First-principles data

With r2SCAN on r2SCAN+rVV10 geometries, we obtain for an unsupported (101) nanosheet comprising 4 cationic layers of orthorhombic Pca21-HfO2 (polar c axis, F⁻ adsorption on the positive face and F-for-O substitution on the negative face, 1 of each per 36 Å² surface cell) (remark: not checked against measurements) an E_surf (mean of both faces, relative to the crystal and free HF and H2O at 0 K) of 1.12 J m-2, a relative energy ΔE with the bulk m-phase (P21/c) and isolated HF and H2O at 0 K as reference states of 697.6 meV per cation, an energy of the uncleaved crystal above the bulk monoclinic phase (space group P21/c) of 61.7 meV per cation, a surface charge-pair formation energy E_f with respect to the clean film (per pair, HF in, H2O out, favorable if negative) of -3.755 eV and a vacuum level difference between the polar faces (positive minus negative) of -0.70 eV.
Calculations on an unsupported (101) nanosheet comprising 8 cationic layers of orthorhombic Pca21-ZrO2 (polar axis along c, 2 H2O adsorbed on each surface and 1 H⁺ transferred from the positive to the negative surface per 37 Å² cell) with r2SCAN on r2SCAN+rVV10 geometries (remark: not checked against measurements) yield an E_surf (mean of both faces, relative to the crystal and free H2O at 0 K) of 0.21 J m-2, an energy measured from the monoclinic (P21/c) bulk and a reservoir of free H2O at 0 K of 112.2 meV per cation, an energy of the uncleaved crystal above the bulk monoclinic phase (space group P21/c) of 50.0 meV per cation and a ΔE per cell for H2O uptake by the bare film (ΔE < 0 is favorable) of -7.804 eV.